{"formula": "monoclinic Al7Cu6Pd", "sg": "P2/m", "xc": "DFT-PBEsol", "remark": "without LO-TO splitting", "top zone-centre optical mode [1/cm]": 338}
{"formula": "trigonal Cd2Mg2SSe3", "sg": "P3m1", "xc": "DFT-PBEsol", "remark": "without LO-TO splitting", "top zone-centre optical mode [1/cm]": 351}